DFT results

Task: estimate the PBE result for ordered Si0.5Ge0.5Te0.5S1.5 [#1] (1:1 superlattice).
Answer: density 3.252 g/cm³, mean distance to the nearest neighbour 2.233 Å, lattice constant a 5.805 Å, lattice constant b 6.058 Å, lattice constant c 6.204 Å and mean distance from Si to its 3 nearest neighbours 2.151 Å

Task: estimate the PBE result for ordered Mo0.5W0.5SiC2 [#156] (2:2 superlattice).
Answer: density of states within about 0.4 eV of the Fermi level 0.421 states/eV per atom